Computed values

Pt2Te (space group P6_3/mmc, #194), interstitial O atom (O(i)); r2SCAN (remark: sensitive to the k-mesh); binding energy of an extra oxygen atom to the host lattice: -0.43 eV
Mg(BF4)F (space group C2/c); r2SCAN+rVV10; shear modulus μ: 27 GPa; Young's modulus of elasticity: 66 GPa
IrO6Y3 (space group R-3, #148); r2SCAN; calculated density: 6.83 g/cm3; energy above the lowest-energy combination of other phases: 78 meV per atom; E_coh: 6.70 eV/atom
BeIr2Tb2 (space group C2/c, #15), (001)-oriented surface; r2SCAN; surface energy γ: 1.52 J m-2
Bi7Cu16O32P (space group C2, #5); r2SCAN+U; V/N: 11.6 A^3/atom
Ga3NiV12 (space group Pmmm, #47); r2SCAN; calculated density: 6.87 g/cm3; energy above the lowest-energy combination of other phases: 34 meV per atom; E_coh: 4.54 eV/atom; density of states at the Fermi energy: 1.08 per eV per atom
Ba2O8Sn3 (space group C2/m, #12); r2SCAN+U; bulk modulus K: 106 GPa
Br6Sn2Sr (space group C2/m, #12), atoms: as cut; DD-RSH-CAM; theoretical fundamental gap at the DD-RSH-CAM level: 4.25 eV
Ba4O10Ti3 (space group Fmm2, #42), interstitial F atom (F(i)); r2SCAN, against HSE06's band edges; donor transition level below the conduction band minimum: 3.04 eV; acceptor level position above Ev: 0.80 eV
ordered Mg0.5Zn0.5Se0.5S0.5 (space group P3m1, #156), neutral Zn vacancy (V(Zn)); r2SCAN; total magnetic moment change ΔM upon vacancy formation: 1.94 μ_B
AlB2-type BaGa2, (10-11)-oriented surface; r2SCAN+rVV10; work function: 2.98 eV
Bi2Se6Sn3 (space group R-3m, #166); r2SCAN+rVV10; V/N: 27.9 A^3/atom
Ca8In15SbO32 (space group Cm), no spin; r2SCANh; calculated density: 5.58 g/cm3
Co5Nb (space group F-43m, #216); r2SCAN; E_f: 0.01 eV/atom
CdF4H2 (space group Fddd, #70), (011)-oriented surface; r2SCAN+rVV10; EA (semi-local DFT): 4.16 eV; ionisation energy I at the semilocal level: 9.83 eV
M-O4TaY, interstitial S atom (S(i)); r2SCAN, against HSE06's band edges; donor transition level below the conduction band minimum: 3.12 eV; acceptor level position above Ev: 3.75 eV; deepest defect level measured from the nearest band edge: 2.60 eV